Simulation summary

CaMgRhGe2 (I-4m2); r2SCAN meta-GGA; bulk resistivity times mean free path along the axis where the product is largest 18.0 ×10⁻¹⁶ Ω m²
Pd6AgAu (P4/mmm); r2SCAN meta-GGA; bulk resistivity times mean free path along the axis where the product is largest 8.62 ×10⁻¹⁶ Ω m²; current spin polarisation P 6 %
MnRuAs (Pnma); r2SCAN meta-GGA; bulk resistivity times mean free path along the axis where the product is largest 477 ×10⁻¹⁶ Ω m²
Ba3Pd4Sn2 (C2/m); r2SCAN meta-GGA; bulk resistivity times mean free path along the axis where the product is largest 59.2 ×10⁻¹⁶ Ω m²
TiFe2Pt (P4/mmm); r2SCAN meta-GGA; bulk resistivity times mean free path along the axis where the product is largest 13.1 ×10⁻¹⁶ Ω m²; current spin polarisation P -47 %
Hf2Co2Ag (P4/mbm); r2SCAN meta-GGA; bulk resistivity times mean free path along the axis where the product is largest 17.7 ×10⁻¹⁶ Ω m²
Ba2BiSe4 (Pbam); r²SCAN+rVV10; bulk resistivity times mean free path along the axis where the product is largest 61.4 ×10⁻¹⁶ Ω m²
Sr2Pt4Zn3Ga (P-4m2); r2SCAN meta-GGA; bulk resistivity times mean free path along the axis where the product is largest 29.6 ×10⁻¹⁶ Ω m²
YbPtSn (P-62m); r2SCAN meta-GGA; bulk resistivity times mean free path along the axis where the product is largest 17.8 ×10⁻¹⁶ Ω m²
SrCa2PuTe4 (P2/m); r²SCAN+rVV10; bulk resistivity times mean free path along the axis where the product is largest 112 ×10⁻¹⁶ Ω m²; current spin polarisation P 60 %
Sc3As (Pnma); r2SCAN meta-GGA; bulk resistivity times mean free path along the axis where the product is largest 95.3 ×10⁻¹⁶ Ω m²
LaNiRhAs2 (P4/nmm); r2SCAN meta-GGA; bulk resistivity times mean free path along the axis where the product is largest 47.3 ×10⁻¹⁶ Ω m²
Sc2Ni2Sn (Cmmm); r2SCAN meta-GGA; bulk resistivity times mean free path along the axis where the product is largest 21.1 ×10⁻¹⁶ Ω m²
Fe2Pt3Ag (P4/mmm); r2SCAN meta-GGA; bulk resistivity times mean free path along the axis where the product is largest 14.5 ×10⁻¹⁶ Ω m²; current spin polarisation P 35 %
Td-NbIrTe4 (Pmn2_1); r²SCAN+rVV10; bulk resistivity times mean free path along the axis where the product is largest 323 ×10⁻¹⁶ Ω m²
ErNi2B2C (I4/mmm); r2SCAN meta-GGA; bulk resistivity times mean free path along the axis where the product is largest 10.7 ×10⁻¹⁶ Ω m²
Eu3Al2Ge4 (C2/m); r2SCAN meta-GGA; bulk resistivity times mean free path along the axis where the product is largest 128 ×10⁻¹⁶ Ω m²; current spin polarisation P 76 %
Fe2CoZn (P4/mmm); r2SCAN meta-GGA; bulk resistivity times mean free path along the axis where the product is largest 15.8 ×10⁻¹⁶ Ω m²; current spin polarisation P 27 %
YbCuAs2 (P4/nmm); r2SCAN meta-GGA; bulk resistivity times mean free path along the axis where the product is largest 33.0 ×10⁻¹⁶ Ω m²
SrGa (Cmcm); r2SCAN meta-GGA; bulk resistivity times mean free path along the axis where the product is largest 29.2 ×10⁻¹⁶ Ω m²
Sc8As3SeS4 (R-3m); r2SCAN meta-GGA; bulk resistivity times mean free path along the axis where the product is largest 16.2 ×10⁻¹⁶ Ω m²
ZrPt3Al2 (P6_3/mmc); r2SCAN meta-GGA; bulk resistivity times mean free path along the axis where the product is largest 21.4 ×10⁻¹⁶ Ω m²
La4Co3Cu (Pmm2); r2SCAN meta-GGA; bulk resistivity times mean free path along the axis where the product is largest 43.5 ×10⁻¹⁶ Ω m²
YPd8Pt4 (I4/mmm); r2SCAN meta-GGA; bulk resistivity times mean free path along the axis where the product is largest 14.4 ×10⁻¹⁶ Ω m²
Sc5MgAg6 (Immm); r2SCAN meta-GGA; bulk resistivity times mean free path along the axis where the product is largest 16.1 ×10⁻¹⁶ Ω m²
Sc2Ag8Zn (C2/m); r2SCAN meta-GGA; bulk resistivity times mean free path along the axis where the product is largest 18.3 ×10⁻¹⁶ Ω m²
LaMg6Ag4 (P-6m2); r2SCAN meta-GGA; bulk resistivity times mean free path along the axis where the product is largest 19.3 ×10⁻¹⁶ Ω m²
Sc4InSnN2 (P-6m2); r2SCAN meta-GGA; bulk resistivity times mean free path along the axis where the product is largest 75.9 ×10⁻¹⁶ Ω m²
FeCo2 (I4/mmm); r2SCAN meta-GGA; bulk resistivity times mean free path along the axis where the product is largest 9.06 ×10⁻¹⁶ Ω m²; current spin polarisation P 64 %
SrAcGa3 (Cmcm); r2SCAN meta-GGA; bulk resistivity times mean free path along the axis where the product is largest 176 ×10⁻¹⁶ Ω m²
Pd5AuAs2 (Immm); r2SCAN meta-GGA; bulk resistivity times mean free path along the axis where the product is largest 19.2 ×10⁻¹⁶ Ω m²
Sr2Pd3In2 (C2/m); r2SCAN meta-GGA; bulk resistivity times mean free path along the axis where the product is largest 27.2 ×10⁻¹⁶ Ω m²